[transition-state theory on optB88-vdW//r2SCAN+rVV10] methylated amorphous SiO2 with 2.8 Si-CH3/nm² and 1.4 OH/nm² (model of SiOCH), reaction Ru(tmm)(CO)3 → Ru(tmm)(CO)2* + CO (Ru(tmm)(CO)3 = tricarbonyl(trimethylenemethane)ruthenium) at a full inhibitor layer of (dimethylamino)dimethyl(3,3,3-trifluoropropyl)silane (bound by SiMe2(C2H4CF3)(NMe2) + H* → SiC5H10F3* + C2H7N; 0.7 per nm²), 1.45 nm² cell, gas at 10 Pa (remark: not checked against measurements; one patch of a glass that a learned potential made; the slab may have a lower form; with estimated vibrations): lg(r_net / s⁻¹) per site, competing pathways excluded, T = 150 °C = -14.8, lg(r_net / s⁻¹) per site, competing pathways excluded, T = 250 °C = -12.0, lg(r_net / s⁻¹) per site, competing pathways excluded, T = 350 °C = -10.1